NaTlSiO4 [Pnma]
functional: r2SCAN
electron DOS mass mde: 0.41 mₑ
CB effective density of states at 300 K: 6.7e+18 per cm³
energy of the next conduction band above the lowest one: 1.17 eV
effective mass of a hole (m*h): 3.2 mₑ
effective hole mass for density of states calculations: 5.6 mₑ
valence band effective density of states Nv at 300 K: 3.4e+20 per cm³